Computed values

Calculations on the Fᵢ–Fᵢ complex in GaN (most stable geometry for each charge state) with DD-r²SCAN (remark: not checked against measurements) yield a lowest principal value of the elastic dipole (positive if it expands the crystal) (charge -1, Fermi level at the valence band top) of 13.4 eV, a middle principal value of the elastic dipole (positive if it expands the crystal) (charge -1, Fermi level at the valence band top) of 15.0 eV and a highest principal value of the elastic dipole (positive if it expands the crystal) (charge -1, Fermi level at the valence band top) of 33.0 eV. With DFT-PBEsol, we obtain for the band of the rock of CH3 bonded to N (mixed with the rock of CH3 bonded to C; the lower in wavenumber of 2 such; 4 modes per cell) at the reacting site after the step Ge-H* + Hf(NEtMe)4 → Ge-Hf(NEtMe)3* + HNEtMe on H-terminated Ge(100)-(2×1) (one H per dimer atom) (in-plane cell area of 1.3 nm²) (remark: not checked against measurements; the product may have lower forms; rough, from few k-points) an infrared intensity (per cell, summed over both in-plane directions) of 11 km/mol. Calculations on S on Si's site next to a vacancy of Si in diamond cubic Si in Fd-3m (charge +1, spin 1/2, about Cs symmetry, nucleus: Si with 4 Si at 2.35 to 2.36 Å, 3.83 Å from the atom with the most spin, mean of 2 alike) with r²SCAN on HSE06 geometries yield a net spin on the atom (in its Voronoi cell) of 0.037 electrons. With ωB97M-V//ωB97X-D3(BJ), we obtain for gaseous MoCl4(NEtMe)⁺ (cation of: tetrachloro(ethylmethylamido)molybdenum) (remark: the ion is at best metastable) a ground-state spin multiplicity of 1. Calculations on the perovskite polymorph of KNbO₃ ((001) film coherently strained by -1% in plane, Cm space group) with r²SCAN+rVV10 (remark: not checked against measurements; functionals give different space groups) yield a strain energy relative to the stress-free cell of 5.3 meV per formula unit and a mean in-plane stress (positive if tensile) of -1.5 GPa. With rev-vdW-DF2, we obtain for SiClF* → SiCl* + F* on the Si-terminated NiSi₂(111) surface a F-Si distance in the transition state (breaking bond) of 2.08 Å, a magnitude of the transition state's imaginary frequency (rigid slab) of 157 cm-1, a net Bader charge on the adsorbate in the transition state of -0.61 e and a zero-point correction to the forward barrier of -0.03 eV. With r²SCAN-D4/SMD//B3LYP-D4 with no outer waters and a literature proton hydration energy, we obtain for the equilibrium C₆H₅O₂⁻(aq) ⇌ C₆H₄O₂²⁻(aq) + H⁺(aq) (ligand, in any protonation state: catecholate) (remark: the same calculation in ωB97M-V/SMD missed its lab check; the method's mean absolute error on like measurements is 3.4 log units) a pKa at 25 °C of 22.6. With r²SCAN on r²SCAN+rVV10 geometries, we obtain for the reaction B-N + H2O → B-OH + H-N of one molecule with one B-N bond in amorphous SiBCN with 8 at.% H (Si₂₈B₂₄N₅₄C₈H₁₀ model) (one typical site, d(B–N) = 1.49 Å, attacked B bound to 2 N + 1 C, leaving N to 1 B + 2 Si, ∠(attacked–leaving–neighbor) = 104°, 129°) (remark: not checked against measurements; the glass is a bond-switching model; this glass's gap and easiest reactions may be those of defects) an energy of the molecule beside the bond before it reacts (relative to the free gas and the empty glass) of -0.53 eV. With r²SCAN+rVV10, we obtain for a freestanding (111)-oriented HfO₂ thin film 5 cation layers thick, cut from the ferroelectric orthorhombic Pca2_1 phase (polar axis [001], (1×2) surface cell of 90 Å² with 3 × (OH⁻ adsorbed on the P+ surface, H⁺ on the P− surface)) (remark: not checked against measurements) a change from the bulk in the spacing between cation layers 1 and 2 (counted from the polarization's positive face) of -1.1 %, a change from the bulk in the spacing between cation layers 2 and 3 (counted from the polarization's positive face) of -1.0 %, a change from the bulk in the spacing between cation layers 3 and 4 (counted from the polarization's positive face) of -0.3 % and a change from the bulk in the spacing between cation layers 4 and 5 (counted from the polarization's positive face) of -0.3 %. Calculations on an O atom (bonded to 4 In; 3.47 Å from the defect) at an O vacancy (charge 0; the missing O was bonded to 4 In; nearest metals In at 1.6 Å, In at 1.8 Å, In at 2.4 Å, In at 2.5 Å and In at 3.7 Å) in amorphous form of In₂O₃ with LAK on r²SCAN geometries (remark: such values missed their lab check; a learned potential made the glass; the sign means little, as η is near 1) yield a quadrupole coupling C_Q of ¹⁷O of -2.56 MHz. With rev-vdW-DF2, we obtain for solid Cu(C7H11N2)(C5H12Si) (C7H11N2 has SMILES CC([NH-])=CC1=NCCC1, C5H12Si has SMILES C=C[Si](C)(C)C) (4 formula units per primitive cell of the P21/c molecular crystal) (remark: this method missed its lab check on differences between like compounds; melting and decomposition are ignored; this method overstates metal-organics' vapor pressures, on average over tenfold; this functional's sublimation energies depend on the pseudopotentials) a log10 of the vapor pressure in Pa (25 °C) of -1.7, a log10 of the vapor pressure in Pa (50 °C) of -0.2, a log10 of the vapor pressure in Pa (100 °C) of 2.1, a log10 of the vapor pressure in Pa (150 °C) of 3.9 and a sublimation temperature at a vapor pressure of 1 Torr of 373 K. With DFT-r2SCAN, we obtain for a Ga atom (with a share of the trapped electrons; neighbours O at 1.82, 1.91 and 1.92 Å; nearest metal Zn at 2.34 Å; 4.51 Å from the defect) at interstitial H (charge -1; as a hydroxyl; nearest metals Ga at 2.4 Å, Zn at 2.5 Å, Ga at 2.5 Å, Zn at 2.7 Å and Zn at 2.8 Å) in amorphous phase of InGaZnO₄ (3 K/ps quench) (remark: not checked against measurements; a learned potential made the glass; it may ionize in a larger cell; metals trap two of the electrons, and in HSE06 such forms are almost never as stable as charge +1; includes a lasting rearrangement of the glass; without the cell's charged background, about 0.2 eV higher per unit of positive charge; with the core hole its sign may differ) an initial-state Ga 1s binding-energy shift (relative to its element's mean in the defect-free film) of -0.63 eV and an initial-state Ga 1s binding-energy shift (relative to the same atom without the defect) of -0.59 eV.